Computed values

ωB97M-V//ωB97X-D3(BJ) predicts that gaseous LaCl (name: lanthanum monochloride) (remark: a ground state's spin is unsure; spin-contaminated) has an E(anion, optimized) − E(anion, neutral geometry) of -0.06 eV.
HISS predicts that the oxygen vacancy after N addition in the near-interface region of Al2O3 (amorphous) on In2O3(001) (bixbyite) (at a depth of 0.1 Å in amorphous Al2O3 from interface 1) (remark: one site in one model; a nearby site is lower; a lower state of another sort isn't counted; a lower structure may be missing; includes a wider rearrangement of the stack; not checked against measurements) has an energy change on passivation, with atoms drawn from or returned to molecular N2 and the Fermi energy at the bandgap center of bixbyite-phase In2O3 (negative if energy is released) of 0.88 eV and a passivation reaction energy (negative if exothermic) from NH3, releasing 3/2 H2 (Fermi level at mid-gap of bixbyite In2O3) of 2.10 eV.
PW6B95-D3(BJ)//ωB97X-D3(BJ) gives the gas-phase reaction MoH2Cp2 + Si(OH)(NH2)3 → MoH2(OSi(NH2)3)Cp + CpH (second reactant: a molecular model of a silanol on nitride; surface modeled: silicon nitride) (remark: not checked against measurements) a ΔHr(T = 298 K) of 139.6 kJ/mol.
DFT (PBEsol) predicts that vanadium replacing zirconium in B1 zirconium nitride (remark: not checked against measurements) has a one third of the trace of the isotropic elastic dipole tensor, Tr(P)/3 (positive if the defect expands the lattice) of -8.7 eV.
rev-vdW-DF2 on r2SCAN+rVV10 geometries gives one O2 molecule on free-standing pristine hexagonal bilayer SiO2 (in its physisorption well) a total spin moment Ms of 2 μ_B.
optB88-vdW//rev-vdW-DF2 predicts that the reaction Ru(chd)* → Ru* + chd* on Ru(0001) (chd: 1,3-cyclohexadiene) (remark: the same calculation in rev-vdW-DF2 missed its lab check) has a transition-state energy relative to the adsorbed reactant of 0.64 eV.
LAK on r2SCAN geometries predicts that a Zn atom (neighbours O at 1.85, 1.91 and 2.10 Å; nearest metal Zn at 2.73 Å; 1.89 Å from the defect) at an O vacancy (charge +1; the missing O was bonded to 1 In and 3 Zn; nearest metals Zn at 1.6 Å, Zn at 1.9 Å, In at 2.5 Å, Zn at 3.2 Å and Zn at 3.5 Å) in amorphous 2:1:2 indium-gallium-zinc oxide (remark: not checked against measurements; a learned potential made the glass; the isotropic part lacks core polarization; this form is never the stable one in HSE06) has an isotropic ⁶⁷Zn hyperfine coupling constant of 141 MHz, a smallest-magnitude principal value of the ⁶⁷Zn hyperfine tensor of 130 MHz, a principal value of A(⁶⁷Zn) with the second-largest magnitude of 135 MHz and a ⁶⁷Zn hyperfine principal value (largest in magnitude) of 159 MHz.
r2SCAN+rVV10 gives N2O adsorbed on bare Si(100), with buckled dimers (p(2×2)) (coverage 0.85 per nm², intact) (remark: this method missed its lab check; at best metastable, as a reacted form is lower in r2SCAN+rVV10) an adsorption energy E_ads (negative = exothermic) of -1.09 eV.
r2SCAN meta-GGA gives a vacancy of O next to a vacancy of Y in cubic Y2O3 [Ia-3] (in its lowest form at each charge) (remark: the supercell may bias an open shell's anisotropy; not checked against measurements) a lowest eigenvalue of the elastic dipole tensor in charge state -2, with the Fermi level at the VBM (positive for lattice expansion) of 4.9 eV, an intermediate principal double-force moment of the defect (elastic dipole, positive = expansive), charge -2, Fermi level at the top of the valence band of 7.1 eV and a maximum principal elastic dipole, charge -2, EF − E_VBM = 0 (positive for expansion) of 14.9 eV.
PBEsol ΔSCF on r2SCAN geometries predicts that zirconium on a lattice site in cubic diamond (carbon) (charge 0, atom: C with 4 C at 1.53 to 1.59 Å and 1 Zr at 2.58 Å, 2.6 Å from the defect) (remark: such values missed their lab check) has a C 1s core-electron binding energy shift (ΔCEBE) relative to the pristine lattice of 0.52 eV.
HSE06 on r2SCAN+rVV10 geometries predicts that perovskite-phase SrTiO3 with Ti and O vacancies (1 and 2, respectively, per 4 formula units) (most stable configuration found, fully relaxed cell) (remark: not checked against measurements) has an energy relative to 0.75 perovskite SrTiO3 + 0.25 rock-salt SrO of 533.6 meV per formula unit.
r2SCAN-D4//ωB97X-D3(BJ) gives the gas-phase dissociative electron attachment e⁻ + FeCpH(CO) → FeCpH⁻ + CO (remark: not checked against measurements) a 0 K thermochemical limit for the reaction of 0.75 eV.